Simulation summary

diamond cubic silicon (space group Fd-3m), point defect C_i, charge +1, spin 1/2, about C2v symmetry, nucleus: Si with 4 Si at 2.34 to 2.36 Å, 5.32 Å from the atom with the most spin, mean of 4 alike
functional: r²SCAN on HSE06 geometries
local spin population from Voronoi analysis: 0.011 electrons